{"compound": "NiAl2S4", "space_group": "Imma", "method": "r²SCAN", "⟨q_Bader⟩(Ni) [e]": 0.87, "⟨q_Bader⟩(Al) [e]": 2.37, "⟨q_Bader⟩(S) [e]": -1.40}
{"compound": "MgTi2Ir5B2", "space_group": "P4/mbm", "method": "r²SCAN", "⟨q_Bader⟩(Mg) [e]": 1.61, "⟨q_Bader⟩(Ti) [e]": 1.60, "⟨q_Bader⟩(Ir) [e]": -1.03, "⟨q_Bader⟩(B) [e]": 0.18}
{"compound": "YPS4", "space_group": "C2/m", "method": "r²SCAN+rVV10", "⟨q_Bader⟩(Y) [e]": 2.05, "⟨q_Bader⟩(P) [e]": 1.59, "⟨q_Bader⟩(S) [e]": -0.91}
{"compound": "Sr2FeHfO6", "space_group": "Fm-3m", "method": "r²SCAN+U", "⟨q_Bader⟩(Sr) [e]": 1.64, "⟨q_Bader⟩(Fe) [e]": 2.00, "⟨q_Bader⟩(Hf) [e]": 2.62, "⟨q_Bader⟩(O) [e]": -1.32}
{"compound": "Cs2Co(SO4)2·6H2O", "space_group": "P21/c", "method": "r²SCAN+U", "⟨q_Bader⟩(Cs) [e]": 0.91, "⟨q_Bader⟩(Co) [e]": 1.49, "⟨q_Bader⟩(H) [e]": 0.64, "⟨q_Bader⟩(S) [e]": 4.06, "⟨q_Bader⟩(O) [e]": -1.37}
{"compound": "Zr6AlSe2", "space_group": "Pnnm", "method": "r²SCAN", "⟨q_Bader⟩(Zr) [e]": 0.77, "⟨q_Bader⟩(Al) [e]": -1.50, "⟨q_Bader⟩(Se) [e]": -1.56}
{"compound": "Ta3W2", "space_group": "I4/mmm", "method": "r²SCAN", "⟨q_Bader⟩(Ta) [e]": 0.50, "⟨q_Bader⟩(W) [e]": -0.75}
{"compound": "C7H7NO", "space_group": "P21/c", "method": "r²SCAN+rVV10", "⟨q_Bader⟩(C) [e]": 0.29, "⟨q_Bader⟩(H) [e]": 0.08, "⟨q_Bader⟩(O) [e]": -1.24, "⟨q_Bader⟩(N) [e]": -1.38}
{"compound": "SrCo2Ga", "space_group": "R-3m", "method": "r²SCAN", "⟨q_Bader⟩(Sr) [e]": 1.33, "⟨q_Bader⟩(Co) [e]": -0.50, "⟨q_Bader⟩(Ga) [e]": -0.32}
{"compound": "CaMg5Ga2", "space_group": "Immm", "method": "r²SCAN", "⟨q_Bader⟩(Ca) [e]": 1.39, "⟨q_Bader⟩(Mg) [e]": 1.12, "⟨q_Bader⟩(Ga) [e]": -3.50}
{"compound": "NaBaYBr6", "space_group": "P-31c", "method": "r²SCAN+rVV10", "⟨q_Bader⟩(Na) [e]": 0.87, "⟨q_Bader⟩(Ba) [e]": 1.60, "⟨q_Bader⟩(Y) [e]": 2.11, "⟨q_Bader⟩(Br) [e]": -0.76}
{"compound": "Li2PdSb", "space_group": "F-43m", "method": "r²SCAN", "⟨q_Bader⟩(Li) [e]": 0.86, "⟨q_Bader⟩(Pd) [e]": -0.98, "⟨q_Bader⟩(Sb) [e]": -0.74}
{"compound": "ErCu3Fe4O12", "space_group": "Im-3", "method": "r²SCAN+U", "⟨q_Bader⟩(Er) [e]": 2.24, "⟨q_Bader⟩(Cu) [e]": 1.27, "⟨q_Bader⟩(Fe) [e]": 1.93, "⟨q_Bader⟩(O) [e]": -1.15}
{"compound": "C6H4ClCu2N5", "space_group": "Cc", "method": "r²SCAN+rVV10", "⟨q_Bader⟩(Cu) [e]": 0.71, "⟨q_Bader⟩(C) [e]": 0.33, "⟨q_Bader⟩(N) [e]": -0.63, "⟨q_Bader⟩(H) [e]": 0.11, "⟨q_Bader⟩(Cl) [e]": -0.69}
{"compound": "DyCoGe", "space_group": "Pnma", "method": "r²SCAN", "⟨q_Bader⟩(Dy) [e]": 1.48, "⟨q_Bader⟩(Co) [e]": -0.47, "⟨q_Bader⟩(Ge) [e]": -1.02}
{"compound": "La4SnTe2Se", "space_group": "P2/m", "method": "r²SCAN+rVV10", "⟨q_Bader⟩(La) [e]": 1.53, "⟨q_Bader⟩(Sn) [e]": -1.83, "⟨q_Bader⟩(Te) [e]": -1.39, "⟨q_Bader⟩(Se) [e]": -1.50}
{"compound": "Y2PtCu", "space_group": "Pmc21", "method": "r²SCAN", "⟨q_Bader⟩(Y) [e]": 1.63, "⟨q_Bader⟩(Pt) [e]": -2.10, "⟨q_Bader⟩(Cu) [e]": -1.16}
{"compound": "Y4Rh", "space_group": "Pm", "method": "r²SCAN", "⟨q_Bader⟩(Y) [e]": 0.74, "⟨q_Bader⟩(Rh) [e]": -2.97}
{"compound": "manganochromite (MnCr2O4)", "method": "r²SCAN+U", "⟨q_Bader⟩(Mn) [e]": 1.50, "⟨q_Bader⟩(Cr) [e]": 1.85, "⟨q_Bader⟩(O) [e]": -1.30}
{"compound": "Sc6Co2Ni", "space_group": "Immm", "method": "r²SCAN", "⟨q_Bader⟩(Sc) [e]": 1.13, "⟨q_Bader⟩(Co) [e]": -2.10, "⟨q_Bader⟩(Ni) [e]": -2.56}
{"compound": "PaSc3Ru3", "space_group": "R3m", "method": "r²SCAN", "⟨q_Bader⟩(Pa) [e]": 0.82, "⟨q_Bader⟩(Sc) [e]": 1.47, "⟨q_Bader⟩(Ru) [e]": -1.74}
{"compound": "MoMn2", "space_group": "Fd-3m", "method": "r²SCAN", "⟨q_Bader⟩(Mo) [e]": 0.12, "⟨q_Bader⟩(Mn) [e]": -0.06}
{"compound": "CsAtCl2", "space_group": "R-3m", "method": "r²SCAN+rVV10", "⟨q_Bader⟩(Cs) [e]": 0.86, "⟨q_Bader⟩(At) [e]": 0.40, "⟨q_Bader⟩(Cl) [e]": -0.63}
{"compound": "Cr4CoIr3", "space_group": "I4/mmm", "method": "r²SCAN", "⟨q_Bader⟩(Cr) [e]": 0.85, "⟨q_Bader⟩(Co) [e]": -0.21, "⟨q_Bader⟩(Ir) [e]": -1.07}